DFT results

(101)-oriented alpha-cristobalite SiO₂ with a silanol number of 4.9 OH/nm2 (all single silanols), reaction O-H* + SiMe(OMe)3 + H2O → O-SiMe(OMe)2* + MeOH + H2O (first ligand exchange), computational cell spanning 1.63 nm^2; transition-state theory on HSE06-D3(BJ)//r²SCAN+rVV10 with a ωB97M-V cluster correction (remark: r2SCAN+rVV10 missed its lab check on barriers); base-10 log of the elementary-step rate constant, in s⁻¹, from the adsorbed initial state at 100 °C -6.6; base-10 log of the elementary-step rate constant, in s⁻¹, from the adsorbed initial state at 200 °C -2.9; base-10 log of the elementary-step rate constant, in s⁻¹, from the adsorbed initial state at 300 °C -0.5; base-10 log of the elementary-step rate constant, in s⁻¹, from the adsorbed initial state at 400 °C 1.1